formula & symmetry & method & result \\
\hline
In$_2$PoSe$_2$ & No. 109 & r2SCAN+rVV10 & occupation n_5s per In atom 1.1; normalized first moment of the occupied In 5s projected density of states about the VBM -5.56 eV; occupation n_5p per In atom 1.6; occupation n_6p per Po atom 4.2; normalized first moment of the occupied Po 6p projected density of states about the VBM -1.31 eV; occupation n_4p per Se atom 4.5 \\
Br$_2$SiY$_2$ & No. 164 & r2SCAN+rVV10 & occupation n_4d per Y atom 1.9; occupation n_3p per Si atom 3.3; normalized first moment of the occupied Si 3p projected density of states about the VBM -1.28 eV; occupation n_4p per Br atom 5.4; normalized first moment of the occupied Br 4p projected density of states about the VBM -4.39 eV \\
lanthanum scandium molybdenum oxide LaScMoO$_6$ & No. 149 & r²SCAN & occupation n_5d per La atom 1.0; normalized first moment of the occupied La 5d projected density of states about the VBM -2.48 eV; occupation n_4f per La atom 0.2; normalized first moment of the occupied La 4f projected density of states about the VBM -1.38 eV; occupation n_3d per Sc atom 1.2; normalized first moment of the occupied Sc 3d projected density of states about the VBM -2.32 eV \\
LaSc3Au2 & Pmc21 & r²SCAN & formation energy from the elements -0.64 eV/atom \\
As$_2$HfSi$_2$Ti & No. 99 & r²SCAN & average volume per atom 16.7 Å³/atom \\
thallium silver mercury sulfide TlAgHg$_2$S$_4$ & No. 121 & HSE & calculated lowest direct bandgap 0.38 eV; calculated fundamental gap including spin–orbit effects 0.37 eV; calculated minimum vertical band gap in the presence of SOC 0.37 eV \\
CuC$_6$O$_4$N$_8$H$_4$ & No. 2 & r2SCAN+rVV10 & C11 46.4 GPa; C12 15.9 GPa; C13 18.1 GPa; C22 93.2 GPa; C23 8.6 GPa; C33 36.8 GPa \\
LaPtCu$_4$ intermetallic & No. 187 & r²SCAN & hyperbolic window width 0.00 eV; average interband ε₂ between 800 and 2500 nm 55 \\
KPS$_4$Sr & No. 62 & r2SCAN+rVV10 & average partial charge on potassium by Bader partitioning 0.86 e; average partial charge on strontium by Bader partitioning 1.56 e; average partial charge on phosphorus by Bader partitioning 1.62 e; average partial charge on sulfur by Bader partitioning -1.01 e \\
CaFO$_4$Ru & No. 12 & r²SCAN & occupation n_4d per Ru atom 5.2; normalized first moment of the occupied Ru 4d projected density of states about the VBM -6.76 eV; occupation n_2p per O atom 4.7; normalized first moment of the occupied O 2p projected density of states about the VBM -4.04 eV; occupation n_2p per F atom 5.8; normalized first moment of the occupied F 2p projected density of states about the VBM -2.49 eV \\
AsO$_5$PbSc & No. 15 & r²SCAN & r2SCAN band gap without spin-orbit coupling 3.76 eV \\
LaNi2In3 & P6/mmm & r²SCAN & reflectivity (450 nm) 42 %; reflectivity (550 nm) 49 %; reflectivity (633 nm) 55 %; reflectivity (650 nm) 56 % \\
copper manganese chromium oxide CuMn$_2$CrO$_6$ & No. 1 & r2SCAN+U & distance between the nearest manganese and oxygen atoms 1.88 Å; distance between the nearest copper and oxygen atoms 1.92 Å; distance between the nearest chromium and oxygen atoms 1.93 Å \\
CaIr3Ge2 & P6/mmm & r²SCAN & ε″ (interband, 0.5 eV) 22; ε″ (interband, 0.75 eV) 28; ε″ (interband, 1 eV) 31; ε″ (interband, 1.25 eV) 25; ε″ (interband, 1.5 eV) 16; ε″ (interband, 2 eV) 15 \\
magnesium mercury ruthenium oxide Mg$_2$Hg$_2$RuO$_6$ & No. 12 & r²SCAN & ⟨V$_{Bader}$⟩(Mg) 4.7 Å3; ⟨V$_{Bader}$⟩(Hg) 22.8 Å3; ⟨V$_{Bader}$⟩(Ru) 10.8 Å3; ⟨V$_{Bader}$⟩(O) 13.9 Å3 \\
Sc3PtO & Cmcm & r²SCAN & principal component of the electric field gradient at the oxygen site 1.62 ×10²¹ V/m²; η of the EFG at O 0.39; absolute value of the nuclear quadrupole coupling constant of oxygen 1.00 MHz; highest-frequency O NQR line 0.293 MHz \\
strontium chromium platinum germanide Sr$_2$CrPt$_4$Ge$_3$ & No. 115 & r²SCAN & average volume per atom 19.6 Å³/atom \\
Ta4Nb4Pd & I4/mmm & r²SCAN & shear modulus of elasticity 64.6 GPa; E-modulus 175 GPa; Poisson coefficient 0.35; theoretical density 12.6 g/cm^3; K 196 GPa; Ranganathan–Ostoja-Starzewski anisotropy index 0.03 \\
Rh$_6$Ir$_2$Cu intermetallic & No. 12 & r²SCAN & DOS at E$_F$ with SOC 1.16 per eV per atom; cohesive energy including spin-orbit coupling 5.35 eV/atom \\
Ti$_4$CoRh$_3$ intermetallic & No. 123 & r²SCAN & 3d-projected local density of states at the Fermi level per eV per titanium atom 1.21; 3d-projected local density of states at the Fermi level per eV per cobalt atom 0.24; 4d-projected local density of states at the Fermi level per eV per rhodium atom 0.46 \\
CaFrPS$_4$ & No. 11 & r2SCAN+rVV10 & electron m* (∥ b) 0.54 m0; m$_e$* (11° from c*) 0.74 m0; effective mass of electrons at an angle of 11° to the crystallographic a axis 1.1 m0 \\
sodium gallium fluoride Na$_5$Ga$_3$F$_{14}$ & No. 14 & r²SCAN & calculated VBM–CBM gap 6.49 eV \\
V2Rh3Pd3 & Pmmm & r²SCAN & average partial charge on vanadium by Bader partitioning 1.28 e; average partial charge on rhodium by Bader partitioning -0.42 e; average partial charge on palladium by Bader partitioning -0.43 e \\
Cs$_3$HO$_8$Se$_2$ phase III & - & r²SCAN & distance between the nearest hydrogen and oxygen atoms 1.22 Å; distance between the nearest selenium and oxygen atoms 1.63 Å; distance between the nearest cesium and oxygen atoms 3.10 Å \\
YCo3Al2 & P6/mmm & r²SCAN & occupation n_4d per Y atom 2.2; occupied Y 4d band center relative to the Fermi level -2.58 eV; occupation n_3d per Co atom 7.9; occupied Co 3d band center relative to the Fermi level -2.30 eV; occupation n_3p per Al atom 2.4; occupied Al 3p band center relative to the Fermi level -3.40 eV \\
Ca$_3$Mg$_4$Cu$_2$ intermetallic & No. 12 & r²SCAN & real part ε$_1$ of the complex permittivity for 633 nm light -15; imaginary permittivity ε″ at 633 nm 8.7 \\
CsHO$_4$RaSi & No. 4 & r²SCAN & r2SCAN band gap without spin-orbit coupling 4.30 eV \\
Y$_2$Ir$_2$Ga intermetallic & No. 71 & r²SCAN & unscreened free-carrier plasma energy ħω_p 3.61 eV; minimum unscreened plasma energy over polarizations 2.54 eV; lowest plasmon energy 12.86 eV; LSPR quality factor −ε′/ε″ (λ = 633 nm) 0.03; solar absorptance at zero transmittance 46 %; luminous transmittance of a 10 nm thick film 39 % \\
CH$_5$N$_7$O$_3$ & No. 15 & r2SCAN+rVV10 shifted to the HSE06 gap & real part of the refractive index at 589 nm with the electric field 10° off the a axis 1.58; real part of the refractive index for E ∥ b at 589 nm 1.69; n (λ = 589 nm, E nearly ⊥ ab) 1.81 \\
europium yttrium chloride EuYCl$_4$ & No. 15 & r2SCAN+rVV10 & formation energy from the elements -2.59 eV/atom \\
Cu$_2$O$_7$Sr$_2$TlY & No. 25 & r2SCAN shifted to the HSE06 gap & RI at 589 nm (along a) 2.60; real part of the refractive index for E ∥ b at 589 nm 2.38; real part of the refractive index for E ∥ c at 589 nm 2.60 \\
potassium gallium bromide KGa$_3$Br$_8$ & No. 12 & r2SCAN+rVV10 & distance between the nearest gallium and bromine atoms 2.32 Å; distance between the nearest potassium and bromine atoms 3.32 Å \\